Calculated properties

Sn3Se (Pmm2, orthorhombic) by r2SCAN+rVV10 => reflectivity (450 nm) 69 %, reflectivity (550 nm) 65 %, reflectivity (633 nm) 62 %, reflectivity (650 nm) 61 %
BaNiRhP2 (I-4m2, tetragonal) by r2SCAN => reflectivity (450 nm) 35 %, reflectivity (550 nm) 31 %, reflectivity (633 nm) 36 %, reflectivity (650 nm) 39 %
BaSrAu2Sb2 (P-3m1, trigonal) by r2SCAN+rVV10 => reflectivity (450 nm) 48 %, reflectivity (550 nm) 51 %, reflectivity (633 nm) 47 %, reflectivity (650 nm) 46 %
Y2MgP (R-3m, rhombohedral) by r2SCAN+rVV10 => reflectivity (450 nm) 47 %, reflectivity (550 nm) 42 %, reflectivity (633 nm) 32 %, reflectivity (650 nm) 31 %
rock-salt YAs (Fm-3m) by r2SCAN => reflectivity (450 nm) 35 %, reflectivity (550 nm) 35 %, reflectivity (633 nm) 37 %, reflectivity (650 nm) 38 %
HfNb (P4/nmm, tetragonal) by r2SCAN => reflectivity (450 nm) 48 %, reflectivity (550 nm) 52 %, reflectivity (633 nm) 62 %, reflectivity (650 nm) 63 %
VNi2B4 (Immm, orthorhombic) by r2SCAN => reflectivity (450 nm) 46 %, reflectivity (550 nm) 51 %, reflectivity (633 nm) 53 %, reflectivity (650 nm) 53 %
Sc2Ni9Sn (P4/mmm, tetragonal) by r2SCAN => reflectivity (450 nm) 52 %, reflectivity (550 nm) 61 %, reflectivity (633 nm) 64 %, reflectivity (650 nm) 64 %
La2RuAgGa (P2_1/m, monoclinic) by r2SCAN => reflectivity (450 nm) 54 %, reflectivity (550 nm) 56 %, reflectivity (633 nm) 57 %, reflectivity (650 nm) 57 %
HfTi5C6 (C2/m, monoclinic) by r2SCAN => reflectivity (450 nm) 45 %, reflectivity (550 nm) 45 %, reflectivity (633 nm) 47 %, reflectivity (650 nm) 47 %
Y6SbP3Se2 (C2/m, monoclinic) by r2SCAN => reflectivity (450 nm) 30 %, reflectivity (550 nm) 27 %, reflectivity (633 nm) 25 %, reflectivity (650 nm) 25 %
BiIn3Te4 (Immm, orthorhombic) by r2SCAN+rVV10 => reflectivity (450 nm) 61 %, reflectivity (550 nm) 55 %, reflectivity (633 nm) 54 %, reflectivity (650 nm) 53 %